Compound  Space group  Case  Theory  Median free path ℓ of the phonons that carry heat [nm]  Median speed of heat-carrying phonons [km s⁻¹]  Median heat-carrier lifetime [ps]
Rb2PbTh2Te6  C2/m  at 300 K  r2SCAN+rVV10  19  1.3  14
chalcopyrite CdSnSb2  -  T = 300 K  r2SCAN+rVV10  180  1.8  92
GaIrS3  P2_1/m, No. 11  T = 600 K  r2SCAN+rVV10  49  2.5  16
SrLa2Te4  I-42d, No. 122  T = 600 K  r2SCAN+rVV10  5.2  1.8  3.0
Zn2SnSe4  I-4, No. 82  T = 300 K  r2SCAN+rVV10  71  1.9  35
triclinic Gd2Si2O7  -  T = 300 K  r2SCAN  8.9  2.2  4.0
CaAu2F8  I422  at 600 K  r2SCAN  8.8  1.7  4.8
MgZnSe2  Pmn2_1, No. 31  T = 600 K  r2SCAN+rVV10  49  2.2  21
Ta3S2  Aem2, No. 39  T = 600 K  r2SCAN  36  2.3  19
CaCuAs  P6_3/mmc, No. 194  T = 300 K  r2SCAN  24  2.7  7.6
Be2C  Fm-3m, No. 225  T = 600 K  r2SCAN  16  7.9  1.9
RhOF  Pmmn, No. 59  T = 300 K  r2SCAN+rVV10  97  3.6  20